Simulation summary

TM gives Ga3CuAs2Se2 (P-4m2) a heat of formation of -0.34 eV atom⁻¹.
HSE06 predicts that In2NiIr2Nb3Mg (Amm2) has a heat of formation of -0.34 eV atom⁻¹.
r²SCAN gives Ba4SbTe2Br (I4/mmm) a heat of formation of -1.99 eV atom⁻¹.
r²SCAN+D3(BJ) gives ZrSeTe (P1) a heat of formation of -1.31 eV atom⁻¹.
r²SCAN predicts that Cu3SeF8 (C222) has a heat of formation of -1.46 eV atom⁻¹.
HSE06 gives BeCd3Te4 (R3m) a heat of formation of -0.49 eV atom⁻¹.
HSE06 gives Cu2Ge (P4/nmm) (remark: doubtful: it includes the strain energy of another functional's geometry) a heat of formation of 0.07 eV atom⁻¹.
mBEEF gives V3SbRh12 (Im-3m) (remark: doubtful: it includes the strain energy of another functional's geometry) a heat of formation of -0.44 eV atom⁻¹.
r²SCAN predicts that TiCsI3 (P63/mmc) (remark: doubtful: it includes the strain energy of another functional's geometry) has a heat of formation of -1.40 eV atom⁻¹.
GAM gives Cd3AsCl3 (Pm) a heat of formation of -0.75 eV atom⁻¹.
r²SCAN predicts that GaCoRuV (P4mm) has a heat of formation of -0.35 eV atom⁻¹.
HSE06 gives Cu4W (R-3m) a heat of formation of 0.25 eV atom⁻¹.
WC gives Sn6GeSi5 (P3m1) (remark: doubtful: it includes the strain energy of another functional's geometry) a heat of formation of 0.14 eV atom⁻¹.
LDA predicts that AlBaSiF (P4/nmm) has a heat of formation of -1.85 eV atom⁻¹.
MACE-MPA-0 (machine-learned potential) gives SnCd5STeSe4 (Cm) a heat of formation of -0.44 eV atom⁻¹.
r²SCAN gives Sn2GeTe3 (C2/c) a heat of formation of -0.16 eV atom⁻¹.
WC predicts that Zn6BeTe7 (R3) (remark: doubtful: it includes the strain energy of another functional's geometry) has a heat of formation of -0.38 eV atom⁻¹.
SevenNet-0 (machine-learned potential) gives Ni2TiSb (Fm-3m) a heat of formation of -0.39 eV atom⁻¹.
HSE06 gives LiGe2P3 (Cc) (remark: doubtful: it includes the strain energy of another functional's geometry) a heat of formation of -0.21 eV atom⁻¹.
r²SCAN gives ZnNaK2F6 (I4/m) (remark: doubtful) a heat of formation of -2.63 eV atom⁻¹.
RPA@r²SCAN predicts that SnAlTa4 (I422) has a heat of formation of 0.01 eV atom⁻¹.
PBEsol gives RbAsI4O12 (C2) a heat of formation of -0.71 eV atom⁻¹.
vdW-DF-C09 predicts that GeTiO3 (I4/m) (remark: doubtful: it includes the strain energy of another functional's geometry) has a heat of formation of -2.47 eV atom⁻¹.
MACE-MPA-0 (machine-learned potential) gives InZn2LaMg (C2) a heat of formation of -0.35 eV atom⁻¹.